Computed values

Ti3VB4 (titanium vanadium boride) (Cm, #8), +0.75% uniaxial strain along [100] by DFT (r2SCAN) → calculated band gap 0.00 eV